First-principles data

DFT (PBEsol) predicts that the band of the Si-O stretch of OH bonded to Si (mixed with the motion of the slab's own bonds; bend of OH bonded to Si; the higher in wavenumber of 2 such; 5 modes per cell) at the reacting site after the step O-H* + HfCp2Cl2 → O-Hf(C5H5)2Cl* + HCl on α-cristobalite SiO2(101) with a single-silanol density of 4.9 nm⁻² (1.6 nm² cell) (remark: such values missed their lab check in r2SCAN+rVV10; the product may have lower forms) has an intensity-weighted centroid of the harmonic frequencies of 944 cm-1.
rev-vdW-DF2 predicts that the band of the symmetric Mo-Si stretch of SiH bonded to three Mo (one mode per cell) at the reacting site before the step Cl* + SiH3* → SiH3Cl (earlier: SiH3Cl dissociates at its bond to Cl) on adsorbate-free Mo(110) (1.1 nm² cell) (remark: such values missed their lab check in r2SCAN+rVV10) has an ω_harm of 357 cm-1.
DFT (r2SCAN) predicts that the Be-P pair (Be_In–P_In) in zinc-blende indium monophosphide (charge -1, Cs symmetry, local vibrational mode: the 9th highest of 13 found about its light atoms, in a phonon gap) (remark: its lab check passed, but had no case like this; further local modes may be missing; the cell may be too small) has a harmonic vibrational wavenumber of 257 cm-1.
r2SCAN+rVV10 gives the band of the scissor of NH2 bonded to Si (mixed with the scissor of NH2 bonded to Hf and Si; the higher in wavenumber of 2 such; one mode per cell) at the reacting site after the step N-H* + Hf(NMe2)4 → N-Hf(NMe2)3* + HNMe2 on β-Si3N4(10-10) with surface densities of 4.5 nm⁻² for NH2 and 4.5 nm⁻² for NH (1.3 nm² cell) (remark: such values missed their lab check in r2SCAN+rVV10; the product may have lower forms) an ω_harm of 1598 cm-1 and a harmonic wavenumber ν̃ of the deuterated analogue (D instead of H) of 1180 cm-1.